Simulation summary

DFT (r2SCAN) gives Ag6AuIn in P-6m2 a mean net atomic charge of Ag from Bader analysis of -0.01 e, a mean net atomic charge of Au from Bader analysis of -0.37 e and a mean net atomic charge of In from Bader analysis of 0.44 e.

DFT (r2SCAN) gives MgHfIrPt in F-43m a mean net atomic charge of Mg from Bader analysis of 1.62 e, a mean net atomic charge of Hf from Bader analysis of 1.86 e, a mean net atomic charge of Ir from Bader analysis of -1.81 e and a mean net atomic charge of Pt from Bader analysis of -1.68 e.

r²SCAN+rVV10 gives Cs3YTh2Te6 in C2/m a mean net atomic charge of Cs from Bader analysis of 0.73 e, a mean net atomic charge of Y from Bader analysis of 1.79 e, a mean net atomic charge of Th from Bader analysis of 1.91 e and a mean net atomic charge of Te from Bader analysis of -1.30 e.

DFT (r2SCAN) predicts that Zr8Fe2Pd in C2/m has a mean net atomic charge of Zr from Bader analysis of 0.79 e, a mean net atomic charge of Fe from Bader analysis of -2.09 e and a mean net atomic charge of Pd from Bader analysis of -2.12 e.

DFT (r2SCAN) predicts that TaPt2 in Cmcm has a mean net atomic charge of Ta from Bader analysis of 1.81 e and a mean net atomic charge of Pt from Bader analysis of -0.90 e.

r²SCAN+U gives Sr3Ti5O12 in C2/c a mean net atomic charge of Sr from Bader analysis of 1.62 e, a mean net atomic charge of Ti from Bader analysis of 2.19 e and a mean net atomic charge of O from Bader analysis of -1.32 e.

r²SCAN+rVV10 predicts that Y5ZnBi2 in Pnma has a mean net atomic charge of Y from Bader analysis of 1.28 e, a mean net atomic charge of Zn from Bader analysis of -2.42 e and a mean net atomic charge of Bi from Bader analysis of -1.99 e.

DFT (r2SCAN) predicts that HfIr2 in I41/amd has a mean net atomic charge of Hf from Bader analysis of 1.80 e and a mean net atomic charge of Ir from Bader analysis of -0.90 e.

DFT (r2SCAN) gives CaCo2B2 in I4/mmm a mean net atomic charge of Ca from Bader analysis of 1.42 e, a mean net atomic charge of Co from Bader analysis of -0.17 e and a mean net atomic charge of B from Bader analysis of -0.54 e.

r²SCAN+rVV10 gives C21H15FO in C2 a mean net atomic charge of C from Bader analysis of 0.02 e, a mean net atomic charge of H from Bader analysis of 0.10 e, a mean net atomic charge of O from Bader analysis of -1.18 e and a mean net atomic charge of F from Bader analysis of -0.69 e.

DFT (r2SCAN) gives SrGa2Sb2O7 in R32 a mean net atomic charge of Sr from Bader analysis of 1.71 e, a mean net atomic charge of Ga from Bader analysis of 1.93 e, a mean net atomic charge of Sb from Bader analysis of 1.87 e and a mean net atomic charge of O from Bader analysis of -1.33 e.

r²SCAN+rVV10 gives Cs2Pb2Se3 in C2/c a mean net atomic charge of Cs from Bader analysis of 0.77 e, a mean net atomic charge of Pb from Bader analysis of 0.80 e and a mean net atomic charge of Se from Bader analysis of -1.05 e.

DFT (r2SCAN) predicts that LaPd7Zn5 in Imm2 has a mean net atomic charge of La from Bader analysis of 1.61 e, a mean net atomic charge of Pd from Bader analysis of -0.44 e and a mean net atomic charge of Zn from Bader analysis of 0.29 e.

DFT (r2SCAN) predicts that TiV2Si6 in C222 has a mean net atomic charge of Ti from Bader analysis of 1.24 e, a mean net atomic charge of V from Bader analysis of 0.90 e and a mean net atomic charge of Si from Bader analysis of -0.51 e.

DFT (r2SCAN) gives LaPt2In5 in Immm a mean net atomic charge of La from Bader analysis of 1.65 e, a mean net atomic charge of Pt from Bader analysis of -1.49 e and a mean net atomic charge of In from Bader analysis of 0.26 e.

DFT (r2SCAN) predicts that Ti6V2Mo in P-1 has a mean net atomic charge of Ti from Bader analysis of 0.53 e, a mean net atomic charge of V from Bader analysis of -0.74 e and a mean net atomic charge of Mo from Bader analysis of -1.68 e.